| formula | symmetry | functional | result |
|---|---|---|---|
| Fr2NaTlCl6 | Fm-3m | r2SCAN+rVV10 | ΔHf -1.81 eV/atom |
| Au5In2 | C2/m | r²SCAN | L* (CIELAB colour) 91; redness (a*) -1; CIE b* 3; colour coordinate C* (CIELAB) 3 |
| MgTa2Pd9 | P4/mmm | r²SCAN | D(EF) 0.20 per eV per atom |
| MgGa2Se4 (magnesium gallium selenide) | P-42m | r2SCAN+rVV10 shifted to the HSE06 gap | n(E ⊥ c) at 589 nm 2.64; refractive index n in the crystallographic c direction at λ = 589 nm 2.61 |
| Zr3TiGa2 | Cmmm | r²SCAN | mean Zr Bader volume 17.9 Å^3; mean Ti Bader volume 14.8 Å^3; mean Ga Bader volume 23.5 Å^3 |
| SrYAgTeSe2 | Cmcm | r2SCAN+rVV10 | principal EFG component Vzz at the Y site 3.50 ×10²¹ V/m²; ηQ(Y) 0.20; principal EFG component Vzz at the Te site 10.2 ×10²¹ V/m²; ηQ(Te) 0.88; principal EFG component Vzz at the Se site 10.5 ×10²¹ V/m²; ηQ(Se) 0.32 |
| SrNi2F8 | C2 | r2SCAN+U | cell volume per atom 12.8 Å³ per atom |
| MgFeV(P2O7)2 | P1 | r2SCAN+U | Weiss temperature -5.0 K |
| CaYMg17 | R3m | r²SCAN | electron count per formula unit in the interstitial region 12.82 |
| Sr2GaSbS5 | Cmc21 | r2SCAN + SOC | valence-band spin-splitting energy 1 meV; spin splitting ΔCB 12 meV; spin-splitting coefficient αCB 0.20 eV Å |
| K2PdICl3 | Amm2 | r2SCAN+rVV10 | mean K Bader volume 20.9 Å^3; mean Pd Bader volume 22.4 Å^3; mean I Bader volume 47.1 Å^3; mean Cl Bader volume 31.3 Å^3 |
| Ra2Sc2O5 | Pbam | r2SCAN shifted to the HSE06 gap | a-axis refractive index at 589 nm 2.01; refractive index nb at 589 nm 2.03; refractive index n in the crystallographic c direction at λ = 589 nm 2.03 |